Calculated properties

- K₂Ca₆Si₄O₁₅ [P2/c], K-site Ba (BaK), in the growth environment that most promotes this defect: r2SCAN with HSE06 band edges formation energy E_f of the defect with charge +1 for a Fermi level at the top of the valence band -3.64 eV